PBEsol gives a neutral P monovacancy (next to 3 Al and 3 In) in rhombohedral AlIn$_3$P$_4$ [No. 166] (32-atom supercell, referenced to the pure elements) an E$_f$ of 0.35 eV.
LDA predicts that a neutral Au monovacancy in cubic AuCu$_4$Zr [No. 216] (24-atom supercell, referenced to the pure elements) (remark: doubtful: it includes the strain energy of another functional's geometry) has an E$_f$ of 3.04 eV.
r2SCAN predicts that a neutral Te self-interstitial in trigonal BaFeO$_6$Te [No. 149] (27-atom supercell, referenced to the pure elements) (remark: doubtful: the reference from which the result counts may be unsound) has an E$_f$ of 2.48 eV.
PET-OMat-S (machine-learned potential) predicts that a neutral Co-on-Pt antisite defect in tetragonal Co$_2$Ge$_2$PdPt [No. 99] (24-atom supercell, referenced to the pure elements) has an E$_f$ of 0.99 eV.
PBEsol gives neutral N in an interstitial position in monoclinic Au$_6$MgZn$_5$ [No. 12] (24-atom supercell, referenced to the pure elements) an E$_f$ of 2.10 eV.
r2SCAN+SOC predicts that a neutral Sc monovacancy (next to 4 Ag and 9 Sc) in tetragonal AgRuSc$_4$ [No. 123] (24-atom supercell, referenced to the pure elements) has an E$_f$ of 1.41 eV.
HSE06 predicts that neutral H in an interstitial position in triclinic C$_2$Ge$_6$Si$_5$Sn$_3$ [No. 1] (32-atom supercell, referenced to the pure elements) (remark: doubtful: it includes the strain energy of another functional's geometry) has an E$_f$ of -0.93 eV.
PET-OMat-S (machine-learned potential) gives a neutral Ge monovacancy (site 4 of 4) in tetragonal Ge$_7$Sn [No. 115] (32-atom simulation cell, Sn-rich chemical potentials) an E$_f$ of 2.33 eV.
r2SCAN gives a neutral Ag vacancy (16-fold site) in Pt7Ag6 [R-3m] (52-atom cell, Ag-rich) an E$_f$ of 0.95 eV.
TM predicts that a neutral Sb vacancy (site 7 of 7) in InGa5AlSb7 [Cm] (42-atom cell, from the pure elements) (remark: doubtful: it includes the strain energy of another functional's geometry) has an E$_f$ of 2.75 eV.
PBEsol predicts that a neutral Ga monovacancy (site 1 of 4) in triclinic Ga$_4$In$_3$Sb$_7$ [No. 1] (28-atom supercell, referenced to the pure elements) has an E$_f$ of 1.88 eV.
PBEsol predicts that a neutral Al vacancy (site 4 of 7) in Al7P2As3Sb2 [R3m] (56-atom cell, from the pure elements) (remark: doubtful) has an E$_f$ of 3.64 eV.
r2SCAN predicts that a neutral Zn vacancy in Mn2ZnC [P63/mmc] (32-atom cell, from the pure elements) has an E$_f$ of 1.82 eV.
PET-OMAD-S (machine-learned potential) predicts that a neutral He interstitial in MgLa2Pd2 [P4/mbm] (30-atom cell, from the pure elements) has an E$_f$ of 0.83 eV.
r2SCAN+rVV10 gives neutral H in an interstitial position in cubic AsCrSe [No. 198] (24-atom supercell, referenced to the pure elements) an E$_f$ of 1.04 eV.
MACE-MPA-0 (machine-learned potential) gives a neutral Ni-on-Co antisite defect in trigonal CoNi$_2$Si$_4$Ti$_2$ [No. 156] (36-atom supercell, referenced to the pure elements) an E$_f$ of 0.03 eV.
MACE-MPA-0 (machine-learned potential) gives neutral B in an interstitial position in cubic Pd$_7$Rh [No. 225] (32-atom simulation cell, Rh-rich chemical potentials) an E$_f$ of -0.96 eV.
HSE06 gives a neutral Cu-on-In antisite defect in trigonal CuIn$_3$La$_3$Rh$_2$ [No. 157] (27-atom supercell, referenced to the pure elements) (remark: doubtful: it includes the strain energy of another functional's geometry) an E$_f$ of 1.10 eV.
PET-MAD-S 1.6 (machine-learned potential) predicts that a neutral C vacancy in Nb8CN3 [P-3m1] (48-atom cell, from the pure elements) has an E$_f$ of 2.66 eV.
r2SCAN gives a neutral In self-interstitial in orthorhombic InN$_4$ScY$_2$ [No. 25] (32-atom supercell, referenced to the pure elements) (remark: doubtful) an E$_f$ of 9.09 eV.
PET-MAD-S 1.6 (machine-learned potential) predicts that a neutral As-on-In antisite defect (site 2 of 5) in monoclinic As$_3$GaIn$_5$Sb$_3$ [No. 8] (36-atom supercell, referenced to the pure elements) has an E$_f$ of 1.41 eV.
PBEsol gives a neutral Ag monovacancy (next to 2 Ag, 5 Al and 5 Zn) in triclinic Ag$_3$Al$_4$Zn$_4$ [No. 2] (33-atom supercell, referenced to the pure elements) an E$_f$ of 0.75 eV.
r2SCAN gives a neutral O monovacancy in orthorhombic N$_2$OZr$_6$ [No. 58] (36-atom supercell, referenced to the pure elements) an E$_f$ of 5.73 eV.
MACE-MPA-0 (machine-learned potential) predicts that neutral O in an interstitial position in monoclinic Al$_3$As$_4$In$_3$Sb$_2$ [No. 8] (36-atom supercell, referenced to the pure elements) has an E$_f$ of -1.86 eV.
PBEsol predicts that a neutral Zn-on-Sn antisite defect (9-fold site) in rhombohedral Co$_2$Sn$_4$Zn [No. 166] (28-atom supercell, referenced to the pure elements) has an E$_f$ of 0.73 eV.
PBEsol gives a neutral Zn-on-Ag antisite defect in orthorhombic AgY$_5$Zn$_2$ [No. 69] (32-atom supercell, referenced to the pure elements) an E$_f$ of 0.01 eV.
MACE-MPA-0 (machine-learned potential) predicts that a neutral Te monovacancy (next to 3 Co and 2 Nb) in monoclinic Co$_2$NbTe$_3$ [No. 11] (24-atom supercell, referenced to the pure elements) (remark: doubtful: it includes the strain energy of another functional's geometry) has an E$_f$ of 2.58 eV.
LDA gives a neutral Se interstitial in PtSSe [P3m1] (36-atom cell, from the pure elements) (remark: doubtful: it includes the strain energy of another functional's geometry) an E$_f$ of 1.13 eV.
PBEsol gives a neutral Ba self-interstitial in rhombohedral Ag$_4$BaMg$_2$Zn [No. 166] (32-atom supercell, referenced to the pure elements) an E$_f$ of 1.66 eV.
r2SCAN+D3(BJ) gives a neutral Se vacancy (site 1 of 3) in Pt3TeS2Se3 [P3m1] (36-atom cell, from the pure elements) an E$_f$ of 1.53 eV.
LDA predicts that a neutral Ag-on-Ni antisite defect in trigonal AgAl$_3$Ni [No. 156] (45-atom supercell, referenced to the pure elements) (remark: doubtful: it includes the strain energy of another functional's geometry) has an E$_f$ of 1.35 eV.
r2SCAN predicts that a neutral Fe vacancy (site 2 of 3) in Mn3Fe3Ga2 [Pmmm] (32-atom cell, from the pure elements) (remark: doubtful) has an E$_f$ of 1.01 eV.